Simulation summary

Task: estimate the r²SCAN+rVV10 result for a surface O atom (bonded to H and Al, and to Hf of the adsorbate; level with the adsorbate-free surface's top heavy atom) beside intact adsorbed Hf(OtBu)4 on amorphous Al2O3 with 7.2 OH per nm² (coverage 0.45 per nm²) (remark: one small patch, and a learned potential made the glass; the surface is metastable, as it has a lower form; partly dissociated, with a bond stretched by over 18%; a bond of the surface opens).
Answer: d(O–H) 0.96 Å, d(O–Al) 1.75 Å and bond length between surface O and adsorbate Hf 2.33 Å

Task: estimate the r²SCAN+rVV10 result for a surface O atom (bonded to H, and to Si of the adsorbate; donating an H bond to O; 1.4 Å above the adsorbate-free surface's top heavy atom) beside reacted SiF2 (turned into F2HOSi (with OH from the slab, on Si)) on Si(100)-(2×1):H,OH with one of each on every dimer and all OH along the same edge of the row (coverage 0.85 per nm²) (remark: the surface is metastable, as it has a lower form; other products may be lower).
Answer: d(O–H) 0.97 Å, bond length between surface O and adsorbate Si 1.61 Å and donated H-bond length (H···O) 1.86 Å

Task: estimate the r²SCAN+rVV10 result for a surface O atom (bonded to H and 2 Hf; 0.2 Å below the adsorbate-free surface's top heavy atom) beside reacted NF3 (split into NO (with O from the slab, on O) and 3 × F (on Hf)) on hydroxylated m-HfO2(001) at a bridging OH coverage of 7.6 nm⁻² (coverage 0.95 per nm²) (remark: other products may be lower).
Answer: d(O–H) 0.96 Å, minimum O–Hf bond length 2.08 Å and distance from O to its farthest bonded Hf neighbor 2.14 Å